crystal	case	functional	remark	result
third saddle point in the aqueous-phase reaction of HF2⁻ with the Si-Si bond of Si(OH)3-SiF3 (Si cluster model)	3 further explicit waters, etchant at 1 mol/L, associative path; at this point: Si-O forms and 2 H transfers	B3LYP-D4/C-PCM	-	Si-Si distance (bond to the leaving group) 4.051 Å; magnitude of the imaginary frequency 1067 cm-1
H-containing amorphous SiBCN (8 at.% H, simulated as Si28B24N54C8H10)	reaction B-N + CH3OH → B-OCH3 + H-N of one molecule with one B-N bond, for one 1.45 Å bond chosen for a low-energy transition state, attacked B bonded to 3 N, leaving N bonded to 1 H and 2 B at 104° and 118° to that bond	PBE0-D3(BJ) on r2SCAN+rVV10 geometries	the glass is a bond-switching model; this glass's gap and easiest reactions may be those of defects	theoretical gap of the cell at Γ (before the molecule comes) 4.09 eV; theoretical gap of the cell at Γ (with the molecule beside it, before it reacts) 4.25 eV
amorphous phase of In-Ga-Zn-O with 2:3:1 cation stoichiometry	Zn atom (bonded to 4 O; to 5 O without the defect; 3.56 Å from the defect) at interstitial H (charge -1; as H on metal; nearest metals Zn at 1.6 Å, Ga at 1.7 Å, Ga at 3.2 Å, Ga at 3.5 Å and Zn at 3.6 Å)	LAK on r2SCAN geometries	such values missed their lab check; a learned potential made the glass; usually not the lowest form at this charge	quadrupole coupling C_Q of ⁶⁷Zn 26.6 MHz
interstitial H atom in the vicinity of the a-Y2O3/a-SiO2 interface	3.8 Å from interface 1 in a-Y2O3, bonded to 1 O for q = +2 and to 3 Y for q = -1	TASK	one site in one model; a metastable level in HSE06; the glass itself may hold the carrier; includes a wider rearrangement of the stack; the H stays a proton, with its electrons on the stack's own atoms; not converged with the cell's size; its depth differs with its charge; the same calculation in HSE06 missed its lab check	transition level above valence band of amorphous Y2O3 (0/-1) 0.81 eV